Formula & Symmetry & Functional & Lattice thermal conductivity along the most conductive direction at 300 K from the Boltzmann transport equation with HSE06 [W/(m·K)] \\
\hline
LaZn3As3 & Pnma & HSE & 2.60 \\